Ge(110):H with one H on every top-layer Ge atom, plus 4.4 adsorbed H per nm², removal of one surface atom as GeH3(g), 1.36 nm² surface cell
functional: rev-vdW-DF2//r2SCAN+rVV10
remark: not checked against measurements; a rebuilt layer, which a real surface needn't reach; an upper bound
ΔE_rem (minimum over sites found, any ligands supplied by the surface): 2.65 eV

4H-SiC(11-20), clean before adsorbing 29.8 F nm⁻², removal of one surface atom as SiF3(g), 1.07 nm² surface cell
functional: HSE06//r2SCAN+rVV10
remark: not checked against measurements; a rebuilt layer, which a real surface needn't reach; an upper bound
ΔE_rem (minimum over sites found, any ligands supplied by the surface): 0.30 eV